Computed values

DFT (r2SCAN) predicts that Ba4AsTe2Br in I4/mmm, tetragonal (at the lattice parameters of Ba4SbTe2Br) has a bulk modulus of 24 GPa. hybrid DFT (HSE06) gives Y2TeS in P63/mmc, hexagonal a lowest zone-centre optic mode frequency (negative when imaginary) of 77.08 cm-1. WC predicts that FeGa2 in P4/mmm, tetragonal (remark: not the ground state; doubtful) has a density of states N(E) averaged over approximately E_F ± 0.2 eV of 0.688 states/eV per atom and an average electron speed at the Fermi level of 4.112 10⁵ m/s. DFT (r2SCAN) predicts that V3Cu in Pm-3m, cubic (at the lattice parameters of V3Au) has a density of states N(E) averaged over approximately E_F ± 0.2 eV of 1.715 states/eV per atom and an average electron speed at the Fermi level of 2.107 10⁵ m/s. DFT (PBEsol) predicts that Mg3Be2Se2Te3 in Imm2, orthorhombic has a mass density of 4.059 g/cm³, an average nearest-neighbor distance ⟨d_NN⟩ of 2.531 angstrom, a length of lattice vector a of 4.097 angstrom, a lattice parameter b of 4.134 angstrom, a cell length c of 30.52 angstrom and a mean bond length between the Be site and its 4 nearest neighbours of 2.373 angstrom. r2SCAN+rVV10 predicts that Pb4Cd2O4BrCl3 in P1 (-0.75% biaxial strain in the (010) plane) has a calculated direct band gap of 2.901 eV. PET-OMat-S (machine-learned potential) gives BiNi8CuSn2 in P3m1, trigonal (remark: without LO-TO splitting) a highest phonon wavenumber at q = 0 (without LO–TO splitting) of 221 cm-1. DFT (PBEsol) gives RuCo2CuRh2Al6 in Pmm2, orthorhombic a density of states N(E) averaged over approximately E_F ± 0.4 eV of 0.392 states/eV per atom. DFT (PBEsol) predicts that In5N2Sb3 in Imm2 (at 3 GPa) has a V/N of 22 A^3/atom. DFT (PBEsol) predicts that CdZn3O4 in R-3m, rhombohedral (-2% isotropic strain within the (0001) plane) (remark: doubtful: the gap is so narrow that the bands may be inverted) has a hole conductivity effective mass (directional harmonic mean) of 0.804 m₀. DFT-LDA predicts that Tl2SnCl6 in Fm-3m, cubic ((001) biaxial strain, ε_∥ = +1.5%, ε_⊥ = 0) has a strain energy per atom of 2.020 meV atom⁻¹ and an average in-plane stress (tensile positive) of 0.819 GPa. CHGNet 0.3.0+D3(BJ) (machine-learned potential) gives MgAg2ZrSe4 in I-4, tetragonal (+2.4% isotropic strain within the (001) plane) a V/N of 27 A^3/atom.